Within PBE, a chlorine dopant on a bromine site in La₃GaBr₃ (space group Pm3̄m) (1-in-12 replacement) is found to have an a-axis length of 6.130 Å, a ⟨d⟩ from the doped site to its 4 NNs of 3.005 Å and a relative change in mean atomic volume of -0.654 %.
Within PBE, ordered Ga₀.₅Al₀.₅N (space group R3̄m) is found to have an a-axis length of 2.951 Å, a c-axis lattice parameter of 14.46 Å, a theoretical density of 5.696 g/cm³, a mean nearest-neighbour (NN) spacing of 2.071 Å and an avg. distance from Ga to its 6 NNs of 2.120 Å.
An indium dopant on a hafnium site in WHfSTe₃ (space group P3m1) (1-in-4 replacement) was studied in rev-vdW-DF2, where its a-axis length equals 3.608 Å, its c-axis lattice parameter equals 13.74 Å, its ⟨d⟩ from the doped site to its 3 NNs equals 2.685 Å and its relative change in mean atomic volume equals 0.918 %.
A hafnium dopant on a niobium site in niobium disilicide (NbSi₂) (space group P3₁12) (1-in-9 replacement) was studied in PBEsol, where its a-axis length equals 4.779 Å, its c-axis lattice parameter equals 6.596 Å, its ⟨d⟩ from the doped site to its 10 NNs equals 2.728 Å and its relative change in mean atomic volume equals 1.016 %.